First-principles data

Within RPBE//rev-vdW-DF2, the reaction AlH3(N(CH3)3)* → AlH3* + N(CH3)3* on Al/Sc-terminated Al3Sc(111) precovered with 2.5 Me-amd per nm² (2.03 nm² cell, Me-amd: N,N'-dimethylacetamidinate) (remark: the layer rearranges into a higher form than its reference, and a lower one may exist; only an estimate, as no saddle converged; the clean surface's cell may differ in width) is found to have an energy of the transition state less that on the clean surface, both relative to the gas of 0.54 eV.
An O atom (bonded to 1 In and 2 Ga; 3.37 Å from the defect) at an O vacancy (charge +2; the missing O was bonded to 3 Ga; nearest metals Ga at 1.6 Å, Ga at 2.3 Å, Ga at 3.0 Å, Ga at 3.2 Å and Ga at 3.3 Å) in In-Ga-Zn oxide (amorphous, 1:4:1 metal atomic ratio) was studied in HSE06 on r2SCAN geometries (remark: such values missed their lab check; a learned potential made the glass; includes a lasting rearrangement of the glass), where its quadrupole coupling C_Q of ¹⁷O equals 4.11 MHz.
Within optB86b-vdW on r2SCAN geometries, calcium diffusion by exchange with a vacancy in niobium metal [Im-3m] (substitutional on the Nb site, paired with V_Nb) (remark: the same calculation in r2SCAN missed its lab check on differences between solutes) is found to have an activation energy of diffusion with equilibrium vacancies of 2.76 eV and an activation energy of diffusion at a fixed vacancy concentration of -0.04 eV.
Cr solute atom at the [001] symmetric tilt Σ5 (210) grain boundary in face-centred cubic Rh (Γ = 1/0.81 atoms/nm²) was studied in PBEsol (remark: only its sign in r2SCAN was checked against measurements), where its Rice-Wang change in the work of separation per solute atom (negative if embrittling) (solute at its most stable site on either fracture surface) equals 0.11 eV.
the reaction SiHCl3* → SiHCl2* + Cl* on Si-terminated PtSi(011) (axes b < a < c) precovered with 3.8 CH3 per nm² (slab area 1.58 × 10⁻¹⁴ cm² per cell) was studied in rev-vdW-DF2 (remark: this method missed its lab check on clean surfaces' barriers; the saddle is mainly another motion than the bond's breaking), where its activation barrier from the adsorbed reactant equals 0.51 eV, its reverse activation barrier from the separately adsorbed products equals 1.91 eV and its energy of the transition state relative to the gas-phase reactant equals 0.04 eV.
Within PBEsol on HSE06 geometries, the point defect Y_{Hf} in zircon-type hafnium orthosilicate (charge 0, spin 1/2, about C1 symmetry, nucleus: Si with 4 O at 1.61 to 1.66 Å, 2.91 Å from the atom with the most spin) (remark: the defect's images may have set the spin's place; the isotropic part lacks core polarization) is found to have an isotropic ²⁹Si hyperfine coupling a of 10.8 MHz and an axial ²⁹Si hyperfine coupling b (A∥ = a + 2b) of -0.44 MHz.
Within r2SCAN+rVV10, the reaction SiMe3(NHSiMe3) → SiMe3* + NHSiMe3* (dissociative adsorption) on bare silicon (100) surface with p(2×2) buckled dimers (simulation box cross-sectional area: 1.18 nm2) (remark: its k-points omit Γ, so the gap may be too wide) is found to have a calculated gap of the thin slab with its surface states (before the step) of 0.44 eV, a calculated gap of the thin slab with its surface states (at the transition state) of 0.51 eV and a calculated gap of the thin slab with its surface states (with the products adsorbed) of 0.59 eV.
A free-standing wire, 1.49 nm across and running along [110], of purple gold [Fm-3m] (41 atoms/cell, cell formula Al27Au14, 300 K, I ∥ wire axis) was studied in PBEsol on rescaled r2SCAN geometries (remark: not checked against measurements; partly reconstructed from the ideal cut), where its ballistic conductance equals 11.0 G₀, its ballistic conductance per cross-sectional area equals 0.491 ×10¹⁵ S/m², its ratio to the bulk's ballistic conductance per area equals 0.685 and its ratio to the bulk's conductivity (at the same constant relaxation time) equals 0.485.
Within HSE06 ΔSCF on r2SCAN+rVV10 geometries, an F atom (bonded to C; F-C 1.36 Å; one of 4 alike) of intact adsorbed hexafluorobutadiene on hydroxylated monoclinic HfO2(-111) surface (2.3 terminal OH/nm², 2.3 bridging OH/nm²) (surface coverage 0.76 nm⁻²) (remark: not checked against measurements; a bond of the surface opens) is found to have a core-level F 1s binding-energy shift (relative to F bonded to C in gaseous C4F6, a mean over 4 such atoms) of -2.60 eV.
Within r2SCAN, a Ga atom (bonded to 4 O; 3.08 Å from the defect) at an O vacancy holding two H (charge 0; as two H on metals; the missing O was bonded to 2 Ga and 2 Zn; nearest metals Zn at 1.9 Å, Ga at 2.0 Å, Ga at 2.1 Å, Zn at 2.4 Å and Zn at 3.4 Å) in In-Ga-Zn oxide (amorphous, 1:3:2 metal atomic ratio) (remark: not checked against measurements; a learned potential made the glass; with the core hole its sign may differ) is found to have an initial-state Ga 1s binding-energy shift (relative to its element's mean in the defect-free film) of 0.17 eV and an initial-state Ga 1s binding-energy shift (relative to the same atom without the defect) of 0.07 eV.
Within optB88-vdW//rev-vdW-DF2, TiF4 adsorbed on Al-terminated Al3Ti(110) precovered with 15.0 F per nm² (slab area 1.4 × 10⁻¹⁴ cm² per cell) (remark: the same calculation in rev-vdW-DF2 missed its lab check on clean surfaces; the surface itself rearranges; an adsorbed state may be short-lived; the layer has a lower arrangement that the search missed; may include a further rebuilding of the surface) is found to have an adsorption energy (negative if bound) of -0.47 eV.
boron arsenide [F-43m] ([11-2] shear on (111) at fixed hydrostatic p = 8 GPa, other σ_ij relaxed, σ and ε taken with respect to the unsheared state at p) was studied in r2SCAN, where its distance between the B-As neighbours that the load stretches most (at 38.5% shear strain) equals 2.142 Å, its distance between the B-As neighbours that the load stretches most (at 42% shear strain) equals 2.156 Å, its distance between the B-As neighbours that the load stretches most (at 45.5% shear strain) equals 2.174 Å, its distance between the B-As neighbours that the load stretches most (at 49% shear strain) equals 2.195 Å, its distance between the B-As neighbours that the load stretches most (at 52.5% shear strain) equals 2.218 Å and its distance between the B-As neighbours that the load stretches most (at 56% shear strain) equals 2.239 Å.